DFT results

Formula  Space group  Case  Method  Remark  Result
NbSi2  P6_222, #180  atomic site-swapping disorder, LRO parameter 0.50, ordered = 1, random = 0  r2SCAN on PBEsol geometries  the lattice partly rebuilt itself on relaxing; not fully relaxed  rough proportion of the projected density of states (PDOS) at the Fermi energy due to niobium 79 %; rough proportion of the projected density of states (PDOS) at the Fermi energy due to silicon 21 %
amorphous SiO2 with 4.1 OH per nm²  -  reaction O-[C4H12NSi]* + WCl5 → O-WCl4* + [C4H12NSi]Cl at a full inhibitor layer of bis(dimethylamino)dimethylsilane (bound by SiMe2(NMe2)2 + H* → SiC4H12N* + C2H7N; 2.1 per nm²), less one molecule per cell,, 1.45 nm² cell, gas at 10 Pa  transition-state theory on optB88-vdW//r2SCAN+rVV10  not checked against measurements; one patch of a glass that a learned potential made; the reference layer relaxed to a lower form; the slab has a lower form; with estimated vibrations  log10(r_net / s⁻¹) per site at 250 °C, competing reactions neglected -11.8; log10(r_net / s⁻¹) per site at 400 °C, competing reactions neglected -9.3; log10(r_net / s⁻¹) per site at 550 °C, competing reactions neglected -7.7
H interstitial in an amorphous Ga-Zn mixed oxide (Ga:Zn = 1:5 by moles of metal)  -  150-atom supercell, sample 3  HISS + transition-state theory with r2SCAN prefactors  a learned potential made the glass; the activation energy is too high, to judge by measurements  log10 D (cm²/s) at 100 °C, EF at the CBM, with trapping in charge state -1 -17.0; log10 D (cm²/s) at 200 °C, EF at the CBM, with trapping in charge state -1 -13.7; log10 D (cm²/s) at 300 °C, EF at the CBM, with trapping in charge state -1 -11.5; log10 D (cm²/s) at 400 °C, EF at the CBM, with trapping in charge state -1 -10.0
amorphous 1:4:1 indium-gallium-zinc oxide  -  O atom (neighbours Ga at 1.88 Å (which has 4 O), Ga at 2.00 Å (5 O), Ga at 2.14 Å (6 O); 2.95 Å from the defect) at an O vacancy (charge +1; the missing O was bonded to 1 In and 1 Ga; nearest metals Ga at 1.9 Å, In at 1.9 Å, Ga at 2.7 Å, Zn at 3.0 Å and Ga at 3.6 Å)  LAK on r2SCAN geometries  a learned potential made the glass; this form is never the stable one in HSE06  s-orbital spin population in the atom's PAW sphere 0.004 electrons; p component of the local spin magnetization in the PAW sphere 0.045 electrons
polar orthorhombic (Pca21) Hf0.5Zr0.5O2 with Y on 12.5% of the cation sites, Ce on 6.25% of the cation sites and compensating vacancies on 3.12% of the O sites  -  stress-free, one quasi-random Hf13Zr13Y4Ce2O62 cell, single domain, axis 1 the long one and 3 along the polarization as counted from fluorite  DFT (PBEsol)  not checked against measurements; the polar phase is strongly distorted; a more distorted form of the stress-free polar phase is lower  piezoelectric strain coefficient d31 3.5 pm/V; piezoelectric strain coefficient d32 -1.1 pm/V; piezoelectric strain coefficient d15 3.3 pm/V; piezoelectric strain coefficient d24 15.0 pm/V
C-type O3Y2  -  C_Y defect, 24d Wyckoff site, 6-fold oxygen coordination, average distance 2.28 Å, chemical potentials equal to those of the pure elements  hybrid DFT (HSE06)  a hybrid suits this metal reservoir poorly; not checked against measurements  formation energy with the Fermi level at midgap 8.64 eV; favoured charge state with the Fermi energy at the middle of the band gap 1 e; charge-state +1 formation energy (EF at the VB maximum) 5.81 eV; charge-state -1 formation energy (EF at the VB maximum) 13.25 eV; charge-state -2 formation energy (EF at the VB maximum) 18.46 eV; charge-state -3 formation energy (EF at the VB maximum) 23.70 eV
bare Pt(111)  -  one impact of a neutral 14.3 eV Xe atom, incident at 45° from the normal, on a line that passes 0.89 Å from Pt at the top and 1.11 Å from Pt at the top, slab at 0 K, depths below the host's highest atom, negative above it  r2SCAN molecular dynamics  one trajectory, not a mean  depth coordinate of the projectile at time 87.8 fs -1.78 Å; depth coordinate of the projectile at time 95.7 fs -1.80 Å; depth coordinate of the projectile at time 140.4 fs -2.53 Å; depth coordinate of the projectile at time 182.4 fs -3.35 Å; depth coordinate of the projectile at time 203.4 fs -3.76 Å; depth coordinate of the projectile at time 245.5 fs -4.57 Å
the gas-phase ion-pair formation e⁻ + SiF(NMe2) → Si(NMe2)⁺ + F⁻ + e⁻  -  -  CCSD(T)//ωB97X-D3(BJ)  not checked against measurements  reaction threshold energy from thermochemistry at 0 K 9.38 eV